| Formula | Symmetry | Theory | Mean separation ⟨d⟩ between hafnium and its 15 closest neighbors [Å] |
|---|---|---|---|
| HfWPd2Si2 | No. 31 | GGA-PBEsol | 2.964 |